{"formula": "BiGaIn₂", "sg": "P4/mmm, tetragonal", "xc": "r2SCAN+rVV10", "volume [Å^3/atom]": 25.3}
{"formula": "ScMnSb2", "sg": "P4/nmm", "xc": "r2SCAN", "shear modulus μ [GPa]": 38.9, "Young's modulus of elasticity [GPa]": 98.1, "transverse contraction ratio": 0.26, "ρ_calc [g/cm³]": 6.37, "B [GPa]": 67.4, "universal anisotropy index A^U": 0.26}